Calculated properties

r²SCAN+rVV10 shifted to the HSE06 gap predicts that Cs2TlI5 (space group I4mm) has a n<sub>∞</sub> of 2.19, an optical dielectric constant of 4.81, an optical constant n at 589 nm of 2.57, an optical anisotropy Δn in the long-wavelength limit of 0.246, a birefringence at a wavelength of 589 nm of 0.032 and an E<sub>onset</sub> (direct absorption, α = 1/μm) of 1.42 eV.
r²SCAN+rVV10 shifted to the HSE06 gap predicts that TcCl<sub>4</sub> (space group Pbca) has a n<sub>∞</sub> of 2.16, an optical dielectric constant of 4.68, an optical constant n at 589 nm of 2.30, an optical anisotropy Δn in the long-wavelength limit of 0.031, a birefringence at a wavelength of 589 nm of 0.035 and an E<sub>onset</sub> (direct absorption, α = 1/μm) of 2.73 eV.